CuIn2AsS2 (I-4m2, No. 119) by PET-MAD-S 1.6 (machine-learned potential) -> elastic constant C44 34.86 GPa, Poisson's ratio from the Hill-averaged bulk and shear moduli 0.321, polycrystalline longitudinal elastic wave velocity vl 4.412 km/s, vt (polycrystal) 2.265 km/s, Debye characteristic temperature from elastic data 263.8 K
YGa3Al2N6 (Cm, No. 8) by r²SCAN -> calculated electronic band gap 2.41 eV
CdCoO2 (Pmmm, No. 47), external pressure of 4.5 GPa by vdW-DF-C09 -> cell volume per atom 11.0 Å³/atom
simple cubic Bi (Pm-3m) by SCAN -> electronic density of states near the Fermi level (within about 0.2 eV) 0.525 states/eV per atom, mean magnitude of the group velocity on the Fermi surface 17.74 10⁵ m/s